DFT results

1. orthorhombic SrAuGa (No. 44): r2SCAN meta-GGA enthalpy of formation -0.73 eV/atom
2. rhombohedral GeSiTe$_3$ (No. 146): rev-vdW-DF2 enthalpy of formation 0.01 eV/atom
3. Re4As5S4 (F-43m): r2SCAN meta-GGA enthalpy of formation -0.40 eV/atom
4. monoclinic Pd$_3$Se$_4$ (No. 12): r2SCAN meta-GGA enthalpy of formation -0.29 eV/atom
5. rhombohedral Li$_8$CeO$_6$ (No. 148): HSE06 hybrid DFT enthalpy of formation -2.19 eV/atom
6. orthorhombic Mn$_2$ZnN (No. 63): r2SCAN meta-GGA enthalpy of formation -0.39 eV/atom
7. hexagonal BaThN$_2$ (No. 194): DFT (PBEsol) enthalpy of formation -1.30 eV/atom
8. orthorhombic Sr$_4$AuZn$_3$ (No. 25): r2SCAN meta-GGA enthalpy of formation -0.36 eV/atom
9. orthorhombic PtSiSb (No. 61): r2SCAN meta-GGA enthalpy of formation -0.52 eV/atom
10. tetragonal Sc$_4$PtGa$_3$ (No. 139): r2SCAN meta-GGA enthalpy of formation -0.81 eV/atom
11. Mg(BrO3)2·H2O (P21/c): r2SCAN0 enthalpy of formation -0.62 eV/atom
12. cubic Rb$_2$TlSbBr$_6$ (No. 225): r2SCAN+rVV10 enthalpy of formation -1.22 eV/atom
13. orthorhombic GdPd$_2$Si (No. 62): r2SCAN meta-GGA enthalpy of formation -0.96 eV/atom
14. rhombohedral CaLa$_2$SnO$_6$ (No. 148): r2SCANh enthalpy of formation -3.10 eV/atom
15. orthorhombic Ti$_4$ON (No. 43): r2SCAN meta-GGA enthalpy of formation -1.70 eV/atom
16. 2H-CuAlO$_2$ (No. 194): r2SCAN+U+rVV10 enthalpy of formation -2.38 eV/atom
17. cubic CdO (No. 221): r2SCAN meta-GGA enthalpy of formation -0.83 eV/atom [experiment: CdO (fcc, Fm-3m): formation enthalpy -258.2 kJ/mol (298 K)]
18. Sr3CaTi4O12 (C2): r2SCAN+rVV10 enthalpy of formation -3.51 eV/atom
19. CaThNb2O8 (C2): HSE06 hybrid DFT enthalpy of formation -3.23 eV/atom
20. tetragonal HfCd (No. 129): r2SCAN meta-GGA enthalpy of formation -0.10 eV/atom
21. KMg2Al3Si2O10F2 (C2): r2SCAN meta-GGA enthalpy of formation -3.23 eV/atom
22. Zn2Sn2SbP3 (C2): r2SCAN+rVV10 enthalpy of formation -0.19 eV/atom
23. orthorhombic BaS$_3$ (No. 41): r2SCAN+rVV10 enthalpy of formation -1.27 eV/atom
24. Mg2VO4 (I41/amd): HSE06 hybrid DFT enthalpy of formation -2.71 eV/atom
25. Ti5Te4 (I4/m), no spin: r2SCAN+rVV10 enthalpy of formation -0.79 eV/atom
26. orthorhombic Ta$_6$Mo$_5$Co (No. 71): r2SCAN meta-GGA enthalpy of formation -0.18 eV/atom
27. rhombohedral Ge$_5$Te$_6$ (No. 148): r2SCAN meta-GGA enthalpy of formation -0.01 eV/atom
28. rhombohedral Ti$_3$ON (No. 161): r2SCAN meta-GGA enthalpy of formation -1.95 eV/atom
29. monoclinic Na$_4$GaAl$_2$Si$_3$O$_{12}$Br (No. 9): r2SCAN meta-GGA enthalpy of formation -2.76 eV/atom
30. monoclinic Nb$_2$PdTe$_6$ (No. 12): r2SCAN+rVV10 enthalpy of formation -0.47 eV/atom
31. stannite Cu2ZnSiS4 (I-42m): HSE06 hybrid DFT enthalpy of formation -0.70 eV/atom
32. Sr2PtN2 (I4/mmm): r2SCAN meta-GGA enthalpy of formation -0.74 eV/atom